Simulation summary

TiW₃(010) [Immm], 4.4 Å thick film
functional: DFT (PBEsol)
D(E) averaged from about 0.2 eV below to about 0.2 eV above EF: 1.255 states/eV per atom